With rev-vdW-DF2, we obtain for MoH2Cp2 adsorbed on Mo(321) precovered with 10.8 O per nm² (slab cell with a surface area of 1.67 nm²) (remark: an adsorbate's ring lies on the surface, and has nearly left its metal; an adsorbed state may be short-lived; it may split as it lands) a d_min(Mo_ads-Mo_surf) of 2.60 Å, a nearest-neighbour C_ads–Mo_surf distance of 2.13 Å, a nearest-neighbour H_ads–Mo_surf distance of 1.90 Å, a longest C-C bond length in the adsorbate of 1.52 Å, a maximum Mo-C bond length within the adsorbate of 2.44 Å and a maximum Mo-H bond length within the adsorbate of 2.14 Å.
Calculations on InAlP2 (P-4m2) with a substitutional Cd concentration of 3.4×10²⁰/cm³ (3.12% of In lattice sites) (neutral dopants arranged periodically in an ordered alloy, fixed undoped r2SCAN cell, without spin-orbit interaction) with LAK on r²SCAN geometries (remark: not checked against measurements) yield a distance of EF below the VB edge of 0.119 eV and an E_CBM − EF of 2.393 eV.
With r²SCAN, we obtain for an O atom (bonded to 3 Ga; 2.94 Å from the defect) at an O vacancy with one H 2.2 Å away (charge -1; as H on metal; the missing O was bonded to 2 Ga and 1 Zn; the metals nearest to the vacant site are Ga at 1.4 Å, Ga at 1.6 Å, Zn at 2.4 Å, Ga at 2.7 Å and Zn at 3.1 Å) in gallium zinc oxide (amorphous, 5 Ga per 1 Zn) (remark: such values missed their lab check; a learned potential made the glass; metals trap two of the electrons) a ¹⁷O quadrupolar coupling constant C_Q of 5.78 MHz and a quadrupolar asymmetry parameter ηQ of 0.31.
With LAK on r²SCAN geometries, we obtain for an O atom (bonded to 2 Ga and 1 Zn; to 2 Ga and 2 Zn without the defect; 2.97 Å from the defect) at an O vacancy (charge 0; the missing O was bonded to 3 Ga and 1 Zn; nearest metals Ga at 1.6 Å, Ga at 1.7 Å, Ga at 2.1 Å, Zn at 2.4 Å and Ga at 3.1 Å) in amorphous Ga-Zn oxide (Ga:Zn = 1:2) (remark: such values missed their lab check; a learned potential made the glass) a ¹⁷O quadrupolar coupling constant C_Q of 4.73 MHz.
Calculations on one Ar atom in amorphous MgAl2O4 (at one cell's bottleneck, in a ring of 3 Al, 3 Mg and 6 O atoms, centred 1.5 Å from the nearest atom of the undisturbed glass, closest contact Ar to Mg 2.57 Å) with transition-state theory on r²SCAN+rVV10 (remark: not checked against measurements; a learned potential made the glass; bonds of the glass change; uncertain by an order of magnitude or more; a real film may be far more permeable) yield a common logarithm of that cell's permeation coefficient in mol/(m s Pa) for a dilute gas at 25 °C of -84.6, a common logarithm of that cell's permeation coefficient in mol/(m s Pa) for a dilute gas at 200 °C of -58.6 and a common logarithm of that cell's permeation coefficient in mol/(m s Pa) for a dilute gas at 400 °C of -45.4.
Calculations on H in place of one Ru atom 4.2 Å below the Ru/Si-terminated CsCl-type RuSi(110) surface (H sits at the side of the vacancy, whose formation is included) with rev-vdW-DF2 (remark: this method missed its lab check on pure metals) yield a substitution energy of H for Ru, H from gaseous ½ H2, Ru returned to solid Ru of 2.75 eV.
Calculations on Al-site Cu in Al8SbAs7 [F-43m] (ordered alloy, 16e site, first shell of 3 As and 1 Sb atoms, mean neighbour distance 2.49 Å) with DD-RSH-CAM (remark: this charge state isn't settled) yield a distance between Cu and its nearest neighbor As in the +1 charge state of 2.38 Å, a distance of the Cu atom from the lattice site, charge +1 of 0.25 Å, a distance between Cu and its nearest neighbor As in the 0 charge state of 2.40 Å, a distance of the Cu atom from the lattice site, charge 0 of 0.21 Å, a distance between Cu and its nearest neighbor As in the -1 charge state of 2.40 Å and a distance of the Cu atom from the lattice site, charge -1 of 0.16 Å.
Calculations on Nb_5 on Si(111) terminated with 1 ML CH3, counted as one CH3 per top Si atom (lowest-energy structure found, unreacted with the surface) with r²SCAN+rVV10 (remark: this method missed its lab check; an atom lies within the surface; includes the cost of raising sunken adatoms to the surface; rests on an intact structure that is metastable against reacting with the surface) yield an energy gain per atom on clustering of isolated adatoms (positive if clustering is favorable) of 0.80 eV.
With r²SCAN on HSE06 geometries, we obtain for the complex formed by an As-site vacancy and a Ga-on-As antisite in GaAs (charge +2, spin 1/2, about Cs symmetry, nucleus: Ga with 3 As at 2.43 to 2.47 Å and 1 Ga at 2.46 Å, 2.46 Å from the atom with the most spin, mean of 2 alike) (remark: probably depends on the cell's size; the isotropic part lacks core polarization; in a test radical the isotropic part was over 25% off the all-electron value) a ⁶⁹Ga isotropic hyperfine coupling of 231 MHz and a dipolar hyperfine coupling T(⁶⁹Ga) (A∥ = A_iso + 2T) of 41.2 MHz.
With a mean-field microkinetic model on r²SCAN+rVV10//rev-vdW-DF2 (worse than guessing on published processes), we obtain for thermal ALD of Ir on Ir(100) from Ir(acac)3, then N2H4 (doses: 10 Pa for 2 s then 100 Pa for 10 s, with 5 s purges, acac: acetylacetonate) (remark: this model missed its lab check; the model has no sink for the precursor's carbon, so any that stays limits growth; saturation is unsure, as dense layers rebuild the surface; no growth of Ir, with solid C favoured; that may be false, as this functional puts deposition too far uphill) a net Ir gain per ALD cycle at a substrate temperature of 100 °C of 0.00 atoms/nm² and a net Ir gain per ALD cycle at a substrate temperature of 200 °C of 0.00 atoms/nm².
With r²SCAN, we obtain for Mo on Ga's site in beta-Ga2O3 [C2/m] (on the Ga site with 6 O neighbours at a mean 2.00 Å, net spin 2 μB at charge +1 and 3 μB at charge 0) (remark: such barriers missed their lab check, and real ones can be far lower) a classical thermal barrier for electron capture from the 1D configuration-coordinate model, starting charge state +1 of 0.02 eV and a Marcus barrier for conduction-band electron capture by the +1 charge state of 0.02 eV.
With PBE0-D3(BJ)//ωB97X-D3(BJ), we obtain for the gas-phase dissociative electron attachment e⁻ + LaH(OEt)2 → LaH(OEt) + OEt⁻ (remark: not checked against measurements) a thermochemical onset at 0 K of 3.09 eV.
With r²SCAN ΔSCF on r²SCAN+rVV10 geometries, we obtain for a surface Hf atom (bonded to 4 O and 2 F, and to F of the adsorbate; 1.1 Å below the adsorbate-free surface's top heavy atom) beside reacted hexafluoroacetylacetone (enol) (split into C5HF6O2 (on Hf) and H (on O)) on monoclinic HfO2(001) after fluorination, with 7.6 F atoms/nm² in bridge sites (0.95 nm⁻² coverage) (remark: its lab check passed, but had no case like this; one of several forms of this termination; the surface is metastable, as it has a lower form; other products may be lower; less sure for a transition metal in a compound) a Hf 4f7/2 BE shift from the substrate signal of 0.17 eV, a ΔBE_initial(Hf 4f7/2) vs. substrate peak of -0.14 eV and a final-state term of ΔEB(Hf 4f7/2) relative to the substrate peak of 0.31 eV.
With r²SCAN+rVV10, we obtain for GaMe3 adsorbed on InP(100)-(2×2), ending in P dimers with one H each (coverage 0.72 per nm², intact) (remark: not checked against measurements; at best metastable, as a reacted form is lower in r2SCAN+rVV10) an E_slab+ads − E_slab − E_ads,free of -0.96 eV.
Calculations on NbOI2-type NbOClI monolayer, Cl/I bridge-ordered, metals dimerized across Cl (in a form with the cell's two metals shifted opposite ways, on its own relaxed lattice) with r²SCAN (remark: not checked against measurements) yield an energy change on going from the polar form to this one of 4.14 meV per 8-atom cell.
Calculations on an ordered monolayer of the phosphonic acid C10H6F17O3P (R-PO(OH)2 → RPO3* + H2, R = 1H,1H,2H,2H-perfluorodecyl) on bare Co(0001) (3.17 molecules per nm², 1 per cell) with r²SCAN+rVV10 on rev-vdW-DF2 geometries (remark: not checked against measurements; uncertain by about 0.2 μB) yield an adsorbate-induced shift in the spin moment of the FM slab of 0.9 μB per molecule.
With RPBE//rev-vdW-DF2, we obtain for the reaction TaH(NH2)Cp2* → Ta(NH2)Cp2* + H* on N-terminated ε-TaN(10-11) (remark: this method puts whole depositions too far uphill; an adsorbate's ring lies on the surface, and has nearly left its metal) a reaction energy with each species adsorbed separately of -0.98 eV.
With r²SCAN ΔSCF on HSE06 geometries, we obtain for an O atom (bonded to 3 Al at 1.80 to 1.82 Å; 2.4 Å from the defect's centre; 3.9 Å into the amorphous Al2O3 from the other interface) at an O vacancy (charge 0; 5.1 Å into the amorphous Al2O3 from the interface) in a stack of a-HfO2 on a-Al2O3 (remark: atoms' shifts narrowly missed their lab check; one small model of the interface) a ΔBE (O 1s, same atom, with defect minus without) of 0.10 eV.
Calculations on interstitial O near the interface of amorphous ZrO2 on amorphous SiO2 (0.6 Å into the amorphous ZrO2 from interface 1, bonded to 2 O at charge +2, bonded to 2 Si + 1 Zr at charge -2) with TASK (remark: one site in one model; one charge is only metastable; the defect moves or rebonds away from this site; its depth differs with its charge; the same calculation in HSE06 missed its lab check) yield a thermodynamic transition level ε(+2/+1) relative to the valence band maximum of amorphous ZrO2 of -0.75 eV.
With r²SCAN, we obtain for the complex formed by Al-site Si and Al-site Si in theta-Al2O3 (charge -2, Cs symmetry, atom: the defect's Si with the longer distance to its nearest O, with 3 O, 1 Si and 2 Al as neighbours) a highest single-atom vibrational wavenumber with all other atoms frozen of 537 cm⁻¹, an Einstein wavenumber along the intermediate principal axis (all other atoms fixed) of 520 cm⁻¹ and a lowest principal Einstein frequency of the atom with the rest of the lattice held fixed of 472 cm⁻¹.
With RPBE, we obtain for Co diffusion along the Σ5 (210)[001] symmetric tilt grain boundary in fcc Rh (remark: the same calculation in r2SCAN missed its lab check) an E_seg relative to the most stable bulk Rh site (negative = bound) of -0.21 eV.
With r²SCAN on r²SCAN+rVV10 geometries, we obtain for a surface Ga atom (bonded to 3 N, and to N of the adsorbate; level with the adsorbate-free surface's top heavy atom; Ga-N 1.92 to 1.96 Å, Ga-adsorbate N 1.96 Å) beside intact adsorbed Sn(NMe2)4 on clean GaN(10-10) (1.01 nm⁻² coverage) a Bader effective charge of gallium in the ground state of 1.63 e and a Bader charge on core-ionised Ga, counting the hole's positive charge of 1.94 e.
Calculations on a Hf atom (bonded to 7 O at 2.07 to 2.30 Å; 4.0 Å into the amorphous HfO2 from the SiO2/HfO2 interface nearest the channel's upper face) in a stack of HfO2/SiO2 on Si0.75Ge0.25(001) strained to Si with r²SCAN ΔSCF on HSE06 geometries (remark: atoms' shifts narrowly missed their lab check; one small model of the interface; the alloy is an ordered stand-in; a final state kept from drawing electrons into an empty level; the frozen core made Hf's shifts 21% too large in test molecules) yield a core-level shift (CLS) of Hf 4f from its mean binding energy at interior sites of the amorphous HfO2 of 0.07 eV.
With HSE06, we obtain for the complex formed by Hf-site Ti and Hf-site Sr in HfZrO4 [Pc] (polar orthorhombic phase, Hf and Zr in alternate (001) planes, charge -1, spin 1/2, about C1 symmetry, nucleus: Hf with 7 O at 2.03 to 2.27 Å, 2.08 Å from the atom with the most spin) (remark: this charge is never the stable one) a Voronoi spin population of the atom of -0.014 electrons, a spin-up minus spin-down s occupation in the atom's PAW sphere of -0.001 electrons, a site-projected net spin of p character (PAW sphere) of -0.001 electrons and a d-orbital spin population in the atom's PAW sphere of -0.014 electrons.
Calculations on the dissociation step [Ru(C2H4NO2)2(H2O)2]⁺ = [Ru(C2H4NO2)2(OH)(H2O)] + H⁺ (aqueous) (ligand, in any protonation state: glycinate) with PBE0-D3(BJ)/SMD//B3LYP-D4 with 12 explicit outer waters (remark: the same calculation in ωB97M-V/SMD missed its lab check; the method's mean absolute error on like measurements is 2.2 log units) yield a −log₁₀ Ka (T = 25 °C) of 4.5.
With r²SCAN+rVV10, we obtain for the P21/c monoclinic phase of HfO2 with Ho dopants at 6.25% of cation sites and charge-neutralizing O vacancies at 1.56% of sites (cell and ions relaxed to zero stress, single Hf30Ho2O63 SQS cell) (remark: not checked against measurements) an energy relative to the polar orthorhombic Pca2_1 phase of -34.0 meV per formula unit.
With optB88-vdW//rev-vdW-DF2, we obtain for Si2H6 on Si-terminated Mo3Si(110) with 5.9 I atoms per nm² preadsorbed (slab cell with a surface area of 1.35 nm²) (remark: the same calculation in rev-vdW-DF2 missed its lab check on clean surfaces; it may split as it lands) a chemisorption or physisorption energy (negative if bound) of -0.36 eV.
With RPBE on rescaled r²SCAN geometries, we obtain for a free-standing 2.34 nm thick (110) film of AuAl2 [Fm-3m] (11-layer slab) a density of states at the Fermi level of 0.322 states/(eV atom).
Calculations on the band of the symmetric stretch of H bonded to B and Si (mixed with the antisymmetric stretch of H bonded to B and Si; one mode per cell) at the reacting site after the step B2H6(g) → BH3* + BH3(g) (at the two atoms of one dimer (bare Si and bare Si)) on otherwise H-saturated 2×1 Si0.25Ge0.75(001) surface (2.5 nm² per periodic cell) with r²SCAN+rVV10 (remark: not checked against measurements; the product may have lower forms) yield an IIR per cell (E ⊥ surface) of 5.7 km/mol.
Calculations on an O atom (bonded to 1 In and 3 Ga; 3.00 Å from the defect) at an O vacancy with one H 5.5 Å away (charge +1; as H on metal; the missing O was bonded to 1 In and 2 Ga; the metals nearest to the vacant site are Ga at 1.8 Å, Ga at 2.1 Å, In at 2.3 Å, Ga at 2.8 Å and Ga at 3.3 Å) in amorphous In-Ga-Zn-O (In:Ga:Zn = 2:3:1) with LAK on r²SCAN geometries (remark: such values missed their lab check; a learned potential made the glass) yield a ¹⁷O quadrupolar coupling constant C_Q of 2.62 MHz.
Calculations on a surface Cu atom (bonded to 9 Cu, and to N of the adsorbate; 0.1 Å above the adsorbate-free surface's top heavy atom; one of 2 alike) beside the adsorbed product of the step N2H4 → NHNH2* + H* (N2H4 dissociates at a bond to H) on bare (111)-oriented copper surface (1.14 nm⁻² coverage) with r²SCAN ΔSCF on r²SCAN+rVV10 geometries (remark: the product may have lower forms) yield a Cu 2p3/2 binding energy (referenced to the Fermi level, calibrated to one measured line) of 932.54 eV, a Cu 2p3/2 BE shift from the substrate signal of -0.26 eV, a ΔBE_initial(Cu 2p3/2) vs. substrate peak of -0.24 eV and a final-state term of ΔEB(Cu 2p3/2) relative to the substrate peak of -0.02 eV.
With HSE06-D3(BJ)//r²SCAN+rVV10, we obtain for the reaction Al(C2H5)* + F* + C2H6(g) → Al(C2H5)2* + HF(g) at a top Al atom (originally bonded to 6 F) on (01-12) surface of α-AlF3 at its hexacoordinate site (1.92 nm² slab cell) (remark: not checked against measurements; a state may be metastable) a reaction energy of the ligand's uptake of 3.27 eV.